{"compound": "m-ZrO2", "system": "F_O-F_i pair, charge -1, spin 1/2, on the O site with 3 Zr at a mean 2.09 Å, about C1 symmetry, nucleus: Zr with 7 O at 2.07 to 2.32 Å, 3.37 Å from the atom with the most spin", "method": "DFT-HSE06", "remark": "not checked against measurements", "quadrupolar coupling constant of ⁹¹Zr [MHz]": -17.2, "nuclear quadrupole coupling asymmetry η": 0.63}
{"compound": "ordered Hf0.5Zr0.5O2", "space_group": "Pc", "system": "Ga_Hf-Ta_Hf pair, polar orthorhombic phase, Hf and Zr in alternate (001) planes, charge -1, spin 1/2, about C1 symmetry, nucleus: Zr with 7 O at 2.03 to 2.29 Å, 3.44 Å from the atom with the most spin", "method": "DFT-HSE06", "remark": "not checked against measurements", "quadrupolar coupling constant of ⁹¹Zr [MHz]": -23.8, "nuclear quadrupole coupling asymmetry η": 0.71}